1. tetragonal NNbTi2Zn (P4/mmm): r2SCAN absorption cross section per unit volume of a small sphere in water from 400 to 700 nm 12 μm²/μm³, absorption cross section per unit volume of a small sphere in water from 700 to 1350 nm 4.5 μm²/μm³
2. C14 CaMg2: r2SCAN bulk modulus K 32 GPa [measured: bulk modulus 31.4 GPa (Voigt average from measured stiffnesses)]
3. orthorhombic Ag5CuZn2 (Amm2): r2SCAN Cu-site V_zz 0.93 ×10²¹ V/m², (V_xx − V_yy)/V_zz at the Cu site 0.71, magnitude of C_Q(Cu) 4.94 MHz, highest Cu NQR frequency 2.67 MHz
4. tetragonal FeGa2S4 (I-4): r2SCAN dE_g/dP -12.2 meV/GPa, calculated hydrostatic deformation potential of the gap (dE_g/dlnV) 0.58 eV, calculated derivative of the smallest direct gap with respect to ln V 0.48 eV, d ln μ/d ln V of the magnetic moment μ 0.05, bulk modulus under hydrostatic loading 47.8 GPa
5. orthorhombic Al10Os2Yb (Cmcm): r2SCAN calculated band gap 0.00 eV
6. tetragonal Ca2CsP2Rb (P4mm): r²SCAN+rVV10 calculated smallest direct band-gap energy E_g,dir 2.24 eV
7. cubic GaSn (Pm-3m): r2SCAN minimum Ga–Sn interatomic distance 3.10 angstrom
8. tetragonal F4LiTl (I4_1/a): r2SCAN hole effective mass m_h* in the (001) plane 12 m_0, c-axis hole mass m_h,c 6.0 m_0
9. monoclinic AgBr8Hg2Tl2 (C2/m): r²SCAN+rVV10 optical reflectivity R at 450 nm 16 %, optical reflectivity R at 550 nm 16 %, optical reflectivity R at 633 nm 17 %, optical reflectivity R at 650 nm 16 %
10. Ni3InN (Pm-3m): r2SCAN real part of the dielectric constant at a wavelength of 633 nm 5.2, imaginary part of the relative permittivity at 633 nm 8.9
11. Ti4C (R-3m): r2SCAN mean atomic volume 15.1 Å³/atom
12. La2Au3Al4Sn (P-4m2): r2SCAN real part of the dielectric constant at a wavelength of 633 nm 0.22, imaginary part of the relative permittivity at 633 nm 21